{"formula": "magnesium oxide", "sg": "Fm-3m", "case": "substitutional Au impurity at the Mg site", "xc": "DD-RSH-CAM", "nearest-neighbour distance dNN of Au (neighbour: O), charge -3 [Å]": 2.42, "Au off-site displacement, q = -3 [Å]": 0.17}
{"formula": "gas-phase reaction Hf2Cl8 → 2 HfCl4", "xc": "ωB97M(2)//PBE0-D3(BJ)", "remark": "not checked against measurements", "dissociation enthalpy ΔH_diss at 298 K [kJ mol⁻¹]": 41.8}
{"formula": "B-tantalum pentoxide", "case": "substitutional As impurity at the O site, occupying 8f with 2 Ta neighbours at an average 1.92 Å", "xc": "DFT-HSE06", "remark": "a further charge may be stable; not checked against measurements", "highest stable charge state [e]": 5, "lowest value of q among the stable charge states [e]": -1}
{"formula": "the reaction cyclo[CH(SiCl2)CHCHCHCH]* → cyclo[CH(SiCl)CHCHCHCH]* + Cl* on Co/Si-terminated CoSi2(110)", "xc": "r2SCAN+rVV10//rev-vdW-DF2", "remark": "the same calculation in rev-vdW-DF2 missed its lab check", "activation energy from the adsorbed reactant [eV]": 0.43}
{"formula": "interstitial carbon near the 4H-SiC(1-100)/SiO2 interface", "case": "0.2 Å into the 4H-SiC from interface 1, bonded to 1 C + 1 O at charge +2, bonded to 1 C + 1 O + 1 Si at charge -4, Fermi level at the VBM of 4H-SiC, against graphite", "xc": "DFT-r2SCAN", "remark": "one site in one model; includes a wider rearrangement of the stack; probably a metastable form; its depth differs with its charge; not checked against measurements", "ΔEf, charge state +1 [eV]": 1.21}
{"formula": "dissociative (e,2e) reaction of gas-phase FeCl(CO) leading to neutral Fe(CO) and the Cl⁺ ion", "xc": "B2GP-PLYP-D3(BJ)//ωB97X-D3(BJ)", "remark": "not checked against measurements; spin-contaminated; a ground state's spin is unsure", "thermochemical onset at 0 K [eV]": 17.28}
{"formula": "Rh(211): cyclo[CCCH2CH2CHCHCHCH2]* → cyclo[CCCH2CH2CCHCHCH2]* + H*", "xc": "harmonic transition-state theory on optB88-vdW//rev-vdW-DF2", "remark": "the same calculation in rev-vdW-DF2 missed its lab check on barriers", "log10 of the forward rate coefficient in s⁻¹ at 200 °C": 4.7, "log10 of the forward rate coefficient in s⁻¹ at 300 °C": 6.1, "log10 of the forward rate coefficient in s⁻¹ at 400 °C": 7.2, "base-10 logarithm of the per-site reverse rate constant in s⁻¹ at 300 °C and unit coverages": 8.0}
{"formula": "unsupported 8-cation-layer (101) slab cleaved from ferroelectric o-HfO2 (Pca21)", "case": "polar axis ∥ c, double-sided H2O adsorption at 4 per 36 Å² per face", "xc": "LDA on r2SCAN+rVV10 geometries", "remark": "not checked against measurements; it may have no barrier to the lower form; some molecules are loosely bound and turn easily; sensitive to the arrangement of H; only metastable", "E_vac(P+ face) − E_vac(P− face) [eV]": -2.03}
{"formula": "HF on the GaN(10-10) surface, terminated by F on the outermost Ga and H on the outermost N, one per atom", "case": "coverage 1.01 × 10¹⁴ cm⁻², molecular state", "xc": "RPBE-D3//r2SCAN+rVV10", "remark": "not checked against measurements", "adsorption energy (negative if bound) [eV]": -0.45}
{"formula": "TiN(111) capped by 1 ML O in the next-layer N positions, with one in three O bearing H", "case": "reaction O-H* + TiCl4 → O-TiCl3* + HCl, 0.93 nm² of surface per supercell", "xc": "r2SCAN+rVV10", "remark": "a structure isn't fully relaxed", "length of the Ti-O bond created by the reaction, measured in the product [Å]": 1.85}
{"formula": "defect complex of W_Ga and H near the interface of amorphous HfO2 on amorphous InGa3Zn2O8", "case": "within non-crystalline InGa3Zn2O8, 4.0 Å from interface no. 1", "xc": "DFT-r2SCAN", "remark": "one site in one model; includes a wider rearrangement of the stack; not checked against measurements", "H binding energy with EF at the valence band edge of a-InGa3Zn2O8 (free-atom reference, positive = bound) [eV]": 5.15, "energy released on binding a free H atom, with the Fermi level at mid-gap of amorphous InGa3Zn2O8 [eV]": 4.30, "dissociation energy for release of a free H atom, EF = E_CBM of a-InGa3Zn2O8 [eV]": 3.44}
{"formula": "hydroxylated α-Al2O3(0001) slab carrying 15.3 bridging OH groups per square nanometer of surface", "case": "surface O atom (bonded to H and 2 Al, and to Hf of the adsorbate; donating 2 H bonds to O; level with the adsorbate-free surface's top heavy atom) beside the adsorbed product of the step O-H* + O-Hf(OH)3* → (O)2Hf(OH)2* + H2O (earlier: HfCl4 binds at O-H and loses Cl as HCl, then H2O replaces the grafted group's Cl with OH, releasing HCl (three times)), coverage 0.73 × 10¹⁴ cm⁻²", "xc": "HSE06 ΔSCF on r2SCAN+rVV10 geometries", "remark": "its lab check passed, but had no case like this; the product may have lower forms", "O 1s core-level binding energy (CLBE, from the surface's pre-adsorption vacuum level, aligned to one measured peak) [eV]": 535.81, "O 1s binding energy shift relative to the substrate peak [eV]": 1.65}
{"formula": "amorphous In-Ga-Zn-O (In:Ga:Zn = 1:2:1)", "case": "O atom (neighbours Ga at 1.81 Å (which has 4 O), In at 2.10 Å (5 O), In at 2.19 Å (6 O); 2.87 Å from the defect) at an O vacancy (charge +2; the missing O was bonded to 1 In, 1 Ga and 1 Zn; nearest metals Zn at 2.1 Å, Ga at 2.7 Å, In at 2.9 Å, Zn at 3.4 Å and Ga at 3.5 Å)", "xc": "r2SCAN ΔSCF", "remark": "not checked against measurements; a learned potential made the glass; includes a lasting rearrangement of the glass; without the cell's charged background, about 0.2 eV higher per unit of positive charge", "ΔBE(O 1s) relative to the O mean in the defect-free film [eV]": 0.08}
{"formula": "(101) face of alpha-cristobalite SiO2 carrying 4.9 hydroxyls per square nanometre as single silanols", "case": "Hf atom (in a molecule with no bond to the surface; bonded to O and 11 C) of intact adsorbed Hf(MeCp)2Me(OMe), coverage 0.61 × 10¹⁴ cm⁻²", "xc": "r2SCAN ΔSCF on r2SCAN+rVV10 geometries", "remark": "not checked against measurements; less sure for a transition metal in a compound", "core-level Hf 4f7/2 binding-energy shift (relative to Hf bonded to O and 11 C in gaseous Hf(MeCp)2Me(OMe)) [eV]": 0.34, "initial-state part of the Hf 4f7/2 shift (relative to Hf bonded to O and 11 C in gaseous Hf(MeCp)2Me(OMe)) [eV]": 0.89, "final-state (screening) part of the Hf 4f7/2 shift (relative to Hf bonded to O and 11 C in gaseous Hf(MeCp)2Me(OMe)) [eV]": -0.55}
{"formula": "amorphous In-Ga-Zn-O (In:Ga:Zn = 3:1:2)", "case": "In atom (bonded to 6 O; 3.16 Å from the defect) at interstitial H (charge -1; as a hydroxyl; nearest metals Ga at 2.3 Å, In at 2.7 Å, In at 2.7 Å, Zn at 3.1 Å and In at 3.2 Å)", "xc": "DFT-r2SCAN", "remark": "not checked against measurements; a learned potential made the glass; metals trap two of the electrons, and in HSE06 such forms are almost never as stable as charge +1; includes a lasting rearrangement of the glass; without the cell's charged background, about 0.2 eV higher per unit of positive charge; with the core hole its sign may differ", "initial-state ΔBE(In 1s) vs. the In mean in the defect-free film [eV]": 0.02, "change in the atom's initial-state In 1s binding energy on introducing the defect [eV]": 0.11}
{"formula": "amorphous In-Ga-Zn-O (In:Ga:Zn = 1:1:4)", "case": "Zn atom (bonded to 4 O; 3.38 Å from the defect) at an O vacancy holding one H (charge -1; as H on metal; the missing O was bonded to 1 Ga and 2 Zn; nearest metals Zn at 1.6 Å, Zn at 1.7 Å, Zn at 2.1 Å, Zn at 2.2 Å and Zn at 3.3 Å)", "xc": "LAK on r2SCAN geometries", "remark": "such values missed their lab check; a learned potential made the glass; it may ionize in a larger cell; metals trap two of the electrons, and in HSE06 such forms are almost never as stable as charge +1; includes a lasting rearrangement of the glass", "⁶⁷Zn quadrupole coupling constant (C_Q) [MHz]": 18.6}